{"formula": "PaMnH5 (protactinium manganese hydride)", "sg": "Immm, #71", "xc": "r²SCAN", "enthalpy of formation [eV/atom]": -0.27}
{"formula": "ScRuSi (scandium ruthenium silicide)", "sg": "Pnma, #62", "xc": "r²SCAN", "enthalpy of formation [eV/atom]": -0.94}
{"formula": "CrPt6Ag", "sg": "P4/mmm", "xc": "r²SCAN", "enthalpy of formation [eV/atom]": -0.18}
{"formula": "C16H10N4O4", "sg": "P-1, #2", "xc": "r2SCAN+rVV10", "enthalpy of formation [eV/atom]": -0.12}
{"formula": "Sr2AlSn", "sg": "P21/m", "xc": "r²SCAN", "enthalpy of formation [eV/atom]": -0.55}
{"formula": "La6Sb2PTe3", "sg": "C2/m, #12", "xc": "r2SCAN+rVV10", "enthalpy of formation [eV/atom]": -1.78}
{"formula": "Cs2DyNp3O12", "sg": "R-3m", "xc": "r²SCAN", "enthalpy of formation [eV/atom]": -2.96}
{"formula": "BaCd3Br8 (barium cadmium bromide)", "sg": "R-3m, #166", "xc": "r2SCAN+rVV10", "enthalpy of formation [eV/atom]": -1.34}
{"formula": "NpI3Cl", "sg": "Cmcm, #63", "xc": "r2SCAN+rVV10", "enthalpy of formation [eV/atom]": -1.34}
{"formula": "Ag14Sn2Te9 (silver tin telluride)", "sg": "P-1, #2", "xc": "r2SCAN+rVV10", "enthalpy of formation [eV/atom]": -0.04}
{"formula": "zavaritskite (BiOF)", "xc": "r²SCAN", "enthalpy of formation [eV/atom]": -1.92}
{"formula": "Fe-Pt-Ag compound Fe2Pt9Ag", "sg": "P4/mmm, #123", "xc": "r²SCAN", "enthalpy of formation [eV/atom]": -0.21}
{"formula": "MgSeO4", "sg": "Cmcm, #63", "xc": "r²SCAN", "enthalpy of formation [eV/atom]": -1.57, "observed": "MgSeO4 (phase not stated): formation enthalpy -968.51 kJ/mol (298 K)"}
{"formula": "SnV4Se8 (tin vanadium selenide)", "sg": "F-43m, #216", "xc": "r²SCAN", "enthalpy of formation [eV/atom]": -0.86}
{"formula": "TmAuGe (thulium gold germanide)", "sg": "P6_3mc, #186", "xc": "r²SCAN", "enthalpy of formation [eV/atom]": -0.90}
{"formula": "Fr2Hg3Po2", "sg": "C2/m, #12", "xc": "r2SCAN+rVV10", "enthalpy of formation [eV/atom]": -0.49}
{"formula": "Cu2Fe2Ge4O13", "sg": "P2_1/m, #11", "xc": "r2SCAN+U", "enthalpy of formation [eV/atom]": -1.63}
{"formula": "SnSb11 (tin antimonide)", "sg": "P3m1, #156", "xc": "r2SCAN+rVV10", "enthalpy of formation [eV/atom]": 0.00}
{"formula": "HfPd6Sb (hafnium palladium antimonide)", "sg": "P4/mmm, #123", "xc": "r²SCAN", "enthalpy of formation [eV/atom]": -0.61}
{"formula": "Mn(BF4)2", "sg": "C2/m", "xc": "r2SCAN+U+rVV10", "enthalpy of formation [eV/atom]": -3.00}
{"formula": "Sr4P2IBr", "sg": "R-3m, #166", "xc": "r2SCAN+rVV10", "enthalpy of formation [eV/atom]": -1.75}
{"formula": "Ag4ZnF7", "sg": "C2/m", "xc": "r²SCAN", "enthalpy of formation [eV/atom]": -1.52}
{"formula": "Zr-Ti-Ga compound Zr6TiGa2", "sg": "P-62m, #189", "xc": "r²SCAN", "enthalpy of formation [eV/atom]": -0.27}
{"formula": "Tl5Se2Br", "sg": "I4/mcm, #140", "xc": "r2SCAN+rVV10", "enthalpy of formation [eV/atom]": -0.57, "observed": "formation enthalpy -384.3 kJ/mol (298 K, EMF)"}